Calculated properties

We ran r²SCAN molecular dynamics on the recoil ejection of H from the surface of H-terminated Si0.5Ge0.5(100)-(2×1) (one H per dimer atom) (3.707 eV H recoil perpendicular to and away from the surface, site 0.08 Å below the outermost atom, 1 H–Si surface bond, cell area 1.22 nm², 0 K, one run) and found that its force on H at 2.13 fs (positive back toward the surface) is 2.88 eV/Å, its force on H at 4.91 fs (positive back toward the surface) is 2.34 eV/Å, its force on H at 9.06 fs (positive back toward the surface) is 0.81 eV/Å and its force on H at 14.97 fs (positive back toward the surface) is 0.34 eV/Å.